According to r2SCAN meta-GGA, (100) cleavage through a layer of substitutional Ti on Cu sites in cubic Cu (Fm-3m, cubic) (Γ_Ti = 3.92 nm⁻² (1 per 4 primitive 2D cells), cell charge q = 0, cleaved between atomic planes spaced by 1.79 Å) (remark: not checked against measurements) has a change in rigid work of separation per Ti atom relative to the pure crystal of 0.31 eV, a maximum traction under rigid separation of 23.7 GPa and a relative change in peak traction with respect to the pure crystal of 0.8 %.